Computed values

Compound  Symmetry  Case  Method  Remark  γ<sub>surf</sub> [J/m2]
rock salt NZr  Fm-3m, #225  (001) facet, 15.9 Å thick film  r2SCAN  -  1.56
AlAs<sub>3</sub>GaIn<sub>3</sub>N<sub>2</sub>  Cm, #8  (010) facet, 3.9 Å thick film  PET-OMat-S+D3(BJ) (machine-learned potential)  -  0.59
ordered Ga<sub>0.5</sub>Al<sub>0.5</sub>Sb  R3m, #160  (11-20) facet, 8.7 Å thick film  PBE  doubtful: it includes the strain energy of another functional's geometry  0.52
FeNiSi<sub>2</sub>  P2<sub>1</sub>, #4  (001) facet, 8.9 Å thick film  PBE  doubtful  2.60
AgCoSn<sub>2</sub>  Pmn2<sub>1</sub>, #31  (010) facet, 20.7 Å thick film  WC  doubtful: it includes the strain energy of another functional's geometry  0.89
TaWO4  Cmmm  (100) surface, 10.5 Å film  LDA  doubtful: it includes the strain energy of another functional's geometry  1.78
TaVRu2  P4/mmm  (110) surface, 4.1 Å film  LDA  doubtful: it includes the strain energy of another functional's geometry  3.02
Ni<sub>3</sub>Pt  C2/m, #12  (100) facet, 4.2 Å thick film  SevenNet-0 (machine-learned potential)  -  1.71
CuPt-ordered In<sub>0.5</sub>Al<sub>0.5</sub>P  -  (11-20) facet, 8.0 Å thick film  PET-MAD-S 1.6 (machine-learned potential)  -  0.80
CdZnNF  P3m1  (11-20) surface, 8.5 Å film  SevenNet-0 (machine-learned potential)  -  0.44
ordered Mg<sub>0.75</sub>Zn<sub>0.25</sub>O  P4/mmm, #123  (110) facet, 8.5 Å thick film  CHGNet 0.3.0 (machine-learned potential)  -  0.73
NiAs-type PtSb  -  (10-10) facet, 7.3 Å thick film  vdW-DF-C09  doubtful: it includes the strain energy of another functional's geometry  1.02
VNbC2  P-6m2  (11-20) surface, 5.9 Å film  r2SCAN  doubtful  2.44
Cd3ZnSe2Te2  Cm  (010) surface, 11.1 Å film  PBE  -  0.20
KNaSe  Pnma, #62  (001) facet, 8.8 Å thick film  MACE-MPA-0 (machine-learned potential)  -  0.31
InGa2PSb2  P3m1  (11-20) surface, 8.7 Å film  PET-MAD-S 1.6 (machine-learned potential)  -  0.41
MoSi2-type AlAu<sub>2</sub>  I4/mmm, #139  (110) facet, 9.4 Å thick film  EAM (force field)  -  0.91
C<sub>2</sub>TaTi  R-3m, #166  (11-20) facet, 7.7 Å thick film  PBE  doubtful: it includes the strain energy of another functional's geometry  3.64
N<sub>3</sub>Ti<sub>2</sub>Zr  Immm, #71  (010) facet, 6.6 Å thick film  PBE  -  1.25
O<sub>4</sub>SiTi  Cmmm, #65  (100) facet, 12.5 Å thick film  PBEsol  -  0.79
GaInN<sub>3</sub>Sc  P3m1, #156  (11-20) facet, 7.9 Å thick film  r2SCAN  doubtful: it includes the strain energy of another functional's geometry  2.16
TiGeSi  C2/c  (001) surface, 6.5 Å film  PBE  -  1.69
ordered Mg<sub>0.5</sub>Zn<sub>0.5</sub>O  P4/mmm, #123  (110) facet, 12.7 Å thick film  CHGNet 0.3.0 (machine-learned potential)  -  0.57
GaN  R-3m, #166  (11-20) facet, 6.3 Å thick film  PBE+D3(BJ)  doubtful: it includes the strain energy of another functional's geometry  1.90